DFT results

At the HSE06 on r²SCAN geometries level, an In atom (with a share of the trapped electrons; neighbours O at 2.09, 2.12 and 2.15 Å; nearest metal Zn at 2.65 Å; 2.56 Å from the defect) at interstitial H (charge -1; as a hydroxyl; nearest metals In at 2.5 Å, In at 2.6 Å, Zn at 2.6 Å, Zn at 2.8 Å and In at 2.9 Å) in a-In–Ga–Zn–O with cation ratio In:Ga:Zn = 1:1:2 (remark: such values missed their lab check, which had only other elements; a learned potential made the glass; metals trap two of the electrons, and in HSE06 such forms are almost never as stable as charge +1) shows a QCC C_Q for In-115 of 285 MHz and an EFG asymmetry parameter η of 0.55.
At the r²SCAN + T-matrix and Boltzmann transport level, interstitial Na in wurtzite AlN in P63mc (charge +1, no free-carrier scattering, averaged over directions) (remark: this method missed its lab check on dopants that give free carriers; the defect's scattering is probably a little low) shows a lattice thermal conductivity (LTC) with 1 × 10^17 defects/cm^3 at room temperature of 344 W/m·K, a phonon heat conductivity for 1 × 10¹⁸ defects per cubic centimetre at room temperature of 341 W/m·K, a k_L (300 K, defect conc. 1e19 cm⁻³) of 317 W/m·K, a lattice thermal conductivity at room temperature for a defect concentration of 1 × 10²⁰ cm⁻³ of 215 W/m·K and a κ_ph (T = 300 K, n_def = 1 × 10²¹ cm⁻³) of 92.2 W/m·K.
According to ωB97M-V//r²SCAN+rVV10, tBuCOOH adsorbed on amorphous SiO2 with 4.1 OH per nm² (coverage 0.69 per nm², intact) (remark: the same calculation in r2SCAN+rVV10 missed its lab check; one small patch, and a learned potential made the glass; the surface is metastable, as it has a lower form) has an E_ads (negative for stable adsorption) of -1.30 eV.
At the LAK level, zirconium zinc antimonide (Zr5ZnSb3) in #193 (r2SCAN structure) shows a product of bulk resistivity and electron mean free path for current along a, with constant mean free path of 31.6 ×10⁻¹⁶ Ω m², a ρ₀λ product along c (constant mean free path approximation) of 25.6 ×10⁻¹⁶ Ω m² and a ρλ product (constant mean free path, from the direction-averaged conductivity) of 29.3 ×10⁻¹⁶ Ω m².
At the RPBE//rev-vdW-DF2 level, the conversion of adsorbed RuCl2(CO)3 and adsorbed oxygen into adsorbed RuCl2(CO)2 and adsorbed CO2 on Ru(0001) (remark: this method puts whole depositions too far uphill) shows a reaction energy at infinite separation of the adsorbed species of 0.84 eV.
According to DFT (LDA), polar orthorhombic (space group No. 29) ZrO2 co-substituted with Y (3.12% of cation sites) and Sc (3.12% of cation sites) plus compensating O-site vacancies (1.56% of O sites) (stress-free, one quasi-random Zr30YScO63 cell, uniform polarization reversal with oxygen crossing the cation planes, through Pbcm) (remark: the same calculation in r2SCAN+rVV10 missed its lab check; real films switch at far lower fields) has an intrinsic coercive field for forward switching, from the steepest slope of the energy path of 15.7 MV/cm and an E_c,int from the path's maximum slope, backward direction of 14.9 MV/cm.
According to r²SCAN+rVV10, one H2 molecule in amorphous Si40O70 (SiOₓ, x = 1.75) (at one cell's lowest site, centred 3.14 Å from the nearest atom of the undisturbed glass, closest contact H to O 2.94 Å, at rest) (remark: the glass is a bond-switching model) has a maximum guest harmonic frequency in the frozen-host approximation of 4350 cm^-1, an ω_harm of the guest (2nd highest mode, fixed host) of 240 cm^-1, a 3rd highest harmonic normal-mode frequency of the gas species with the glass network fixed of 180 cm^-1 and an ω_harm of the guest (4th highest mode, fixed host) of 140 cm^-1.
According to RPBE//r²SCAN+rVV10, the reaction O-H* + CoCp2 → O-Co(C5H5)* + CpH (first ligand exchange) on OH-terminated α-Al2O3(0001) with a bridging-OH coverage of 15.3 per nm² (1.37 nm² cell) (remark: r2SCAN+rVV10 missed its lab check on barriers; a higher saddle may lie on the way; a lower path may exist; a spin crossing wasn't calculated; its electronic state is in doubt; the path was followed in a higher electronic state) has an activation barrier from the adsorbed state of 3.27 eV, an apparent activation energy (TS relative to the separated reactants) of 3.49 eV and a reverse activation energy from the adsorbed products of 0.72 eV.